Simulation summary

[r2SCAN+rVV10] Si27C18O45H54 supercell representing low-k OSG (SiCOH) with 2 terminal methyls per 3 Si, reaction Si-O + HF → Si-F + H-O of one molecule with one Si-O bond, at one 1.63 Å bond picked as typical, with the attacked Si bonded to 3 O and 1 C, and the leaving O to 2 Si at an angle of 145° to the bond, before the molecule comes (remark: the glass is a bond-switching model): partial charge of the attacked silicon from Bader analysis = 3.15 e, leaving O Bader charge = -1.64 e
[r2SCAN+rVV10] a-SiCN:H with 39 at.% H (modeled as Si36N22C28H54), reaction Si-CH3 + NH3 → Si-NH2 + CH4 of one molecule with one Si-CH3 bond, at one 1.87 Å bond picked for a low transition state, with the attacked Si bonded to 2 N and 2 C, and the leaving C to 3 H and 1 Si at angles of 109°, 110° and 114° to the bond, at the transition state (remark: the glass is a bond-switching model): partial charge of the attacked silicon from Bader analysis = 2.88 e, leaving C Bader charge = -0.47 e, atoms-in-molecules (AIM) net charge of the molecule's nitrogen = -1.52 e, transferred-H Bader charge = 0.49 e
[r2SCAN+rVV10] phosphosilicate glass (P/Si molar ratio 0.125, simulated as Si32P4O74), reaction Si-O + HF → Si-F + H-O of one molecule with one Si-O bond, at one 1.6 Å bond picked as typical, with the attacked Si bonded to 4 O, and the leaving O to 2 Si at an angle of 156° to the bond, with the molecule beside it, before it reacts (remark: the glass is a bond-switching model): partial charge of the attacked silicon from Bader analysis = 3.29 e, leaving O Bader charge = -1.63 e, atoms-in-molecules (AIM) net charge of the molecule's fluorine = -0.80 e, transferred-H Bader charge = 0.76 e
[r2SCAN+rVV10] amorphous silicon nitride with 20 at.% incorporated H (SiN:H, simulated as Si44N62H26), reaction Si-H + CH3OH → Si-OCH3 + H2 of one molecule with one Si-H bond, at one 1.48 Å bond picked for a low transition state, with the attacked Si bonded to 1 H and 3 N, and the leaving H to 1 Si, with the molecule beside it, before it reacts (remark: the glass is a bond-switching model): partial charge of the attacked silicon from Bader analysis = 2.96 e, leaving H Bader charge = -0.66 e, atoms-in-molecules (AIM) net charge of the molecule's oxygen = -1.18 e, transferred-H Bader charge = 0.61 e
[r2SCAN+rVV10] CaMgSi2O6 in the amorphous state, reaction Si-O + H2O → Si-OH + H-O of one molecule with one Si-O bond, at one 1.59 Å bond picked as typical, with the attacked Si bonded to 4 O, and the leaving O to 1 Si and 2 Ca at angles of 129° and 130° to the bond, before the molecule comes (remark: a learned potential made the glass): partial charge of the attacked silicon from Bader analysis = 3.23 e, leaving O Bader charge = -1.58 e
[r2SCAN+rVV10] Si32C16O48H32 supercell representing OSG (SiCOH) with one CH2 bridge per three oxygen bridges, reaction Si-C + H2O → Si-OH + H-C of one molecule with one Si-C bond, at one 1.84 Å bond picked for a low transition state, with the attacked Si bonded to 2 O and 2 C, and the leaving C to 2 H and 2 Si at angles of 105°, 113° and 122° to the bond, before the molecule comes (remark: the glass is a bond-switching model): partial charge of the attacked silicon from Bader analysis = 3.03 e, leaving C Bader charge = -1.46 e
[r2SCAN+rVV10] amorphous Si36F8O68 representing fluorosilicate glass (SiOF) with 7 at.% F, reaction Si-F + HBr → Si-Br + HF of one molecule with one Si-F bond, at one 1.57 Å bond picked as typical, with the attacked Si bonded to 1 F and 3 O, and the leaving F to 1 Si, in the product (remark: the glass is a bond-switching model): partial charge of the attacked silicon from Bader analysis = 3.15 e, atoms-in-molecules (AIM) net charge of the molecule's bromine = -0.67 e
[r2SCAN+rVV10] amorphous silicon oxycarbide with 9% C and no H (modelled as Si42C10O64), reaction Si-O + HF → Si-F + H-O of one molecule with one Si-O bond, at one 1.68 Å bond picked for a low product, with the attacked Si bonded to 3 O and 1 C, and the leaving O to 2 Si at an angle of 125° to the bond, with the molecule beside it, before it reacts (remark: the glass is a bond-switching model): partial charge of the attacked silicon from Bader analysis = 3.13 e, leaving O Bader charge = -1.61 e, atoms-in-molecules (AIM) net charge of the molecule's fluorine = -0.78 e, transferred-H Bader charge = 0.74 e
[r2SCAN+rVV10] silicon-rich hydrogenated amorphous silicon nitride (SiN:H) with 13% H (modelled as Si52N56H16), reaction Si-H + HF → Si-F + H2 of one molecule with one Si-H bond, at one 1.47 Å bond picked as typical, with the attacked Si bonded to 1 H and 3 N, and the leaving H to 1 Si, before the molecule comes (remark: the glass is a bond-switching model): partial charge of the attacked silicon from Bader analysis = 3.01 e, leaving H Bader charge = -0.67 e
[r2SCAN+rVV10] a-SiO2 with a low mass density, reaction Si-O + HF → Si-F + H-O of one molecule with one Si-O bond, at one 1.61 Å bond picked for a low transition state, with the attacked Si bonded to 4 O, and the leaving O to 2 Si at an angle of 125° to the bond, at the transition state (remark: the glass is a bond-switching model; the highest of 2 saddles): partial charge of the attacked silicon from Bader analysis = 3.27 e, leaving O Bader charge = -1.56 e, atoms-in-molecules (AIM) net charge of the molecule's fluorine = -0.78 e, transferred-H Bader charge = 0.69 e
[r2SCAN+rVV10] borophosphosilicate glass (BPSG) with 3 B and 2 P atoms per 14 Si atoms (Si28B6P4O75 cell), reaction Si-O + H2 → Si-H + H-O of one molecule with one Si-O bond, at one 1.61 Å bond picked as typical, with the attacked Si bonded to 4 O, and the leaving O to 2 Si at an angle of 137° to the bond, with the molecule beside it, before it reacts (remark: the glass is a bond-switching model): partial charge of the attacked silicon from Bader analysis = 3.27 e, leaving O Bader charge = -1.63 e, Bader charge on the attacking H atom of the molecule = 0.01 e, transferred-H Bader charge = 0.00 e
[r2SCAN+rVV10] amorphous Si2N2O, reaction Si-N + H2O → Si-OH + H-N of one molecule with one Si-N bond, at one 1.79 Å bond picked for a low transition state, with the attacked Si bonded to 4 N, and the leaving N to 3 Si at angles of 93° and 156° to the bond, in the product (remark: a learned potential made the glass): partial charge of the attacked silicon from Bader analysis = 3.12 e, leaving N Bader charge = -1.99 e, atoms-in-molecules (AIM) net charge of the molecule's oxygen = -1.47 e, transferred-H Bader charge = 0.45 e